{"compound": "monoclinic CrTeSe", "space_group": "P21/m", "method": "r2SCAN+rVV10", "single-layer total magnetization [μB per formula unit]": 2.59, "monolayer thickness excluding van der Waals radii [Å]": 3.39, "stacking period per layer in the parent crystal [Å]": 5.90, "closest atomic contact between neighboring layers [Å]": 3.59}
{"compound": "(001)-oriented tetragonal Ca3Pd2Ag surface", "space_group": "P4/mmm", "system": "half a plane of Ag termination above Ca", "method": "r2SCAN meta-GGA", "WF [eV]": 3.75}
{"compound": "(011)-oriented orthorhombic AgPS surface", "space_group": "Pnma", "system": "Ag termination above P, from the bulk band edges", "method": "r2SCAN meta-GGA", "electron affinity χ [eV]": 4.81}
{"compound": "monoclinic P2S7", "space_group": "P21/c", "system": "point defect H_i", "method": "HSE06 hybrid DFT", "(+1/-1) CTL above the VBM [eV]": 1.63, "(+1/-1) CTL below the CBM [eV]": 1.33}